First-principles data

Crystal & System & Functional & Remark & log10(r_net / s⁻¹) per site at 150 °C, competing reactions neglected & log10(r_net / s⁻¹) per site at 250 °C, competing reactions neglected & log10(r_net / s⁻¹) per site at 350 °C, competing reactions neglected \\
\hline
a-SiO₂ slab with 4.1 surface OH per nm² & reaction O-H* + AlMe3 → O-AlMe2* + CH4 (AlMe3 = trimethylaluminium) at a full inhibitor layer of acetic acid (bound by AcOH + OH* → C2H3O2* + H2O; 3.4 per nm²), less one molecule per cell,, supercell area 1.45 nm², p_gas = 10 Pa & transition-state theory on ωB97M-V//r2SCAN+rVV10 & not checked against measurements; one patch of a glass that a learned potential made; the slab has a lower form; with estimated vibrations & 2.6 & 1.9 & 1.4 \\